First-principles data

[r²SCAN] tetragonal calcium lanthanum silicide (Ca₃LaSi₈) (P4̄m2, #115), neutral missing Ca atom (v(Ca)) (site 2 of 2), 24-atom supercell: mean outward displacement of first-shell atoms from the defect site = -0.035 Å, largest displacement of a host atom = 0.137 Å
[PBE+D3(BJ)] 2H-tungsten diselenide, neutral missing W atom (v(W)), 24-atom supercell: mean outward displacement of first-shell atoms from the defect site = -0.037 Å, largest displacement of a host atom = 0.053 Å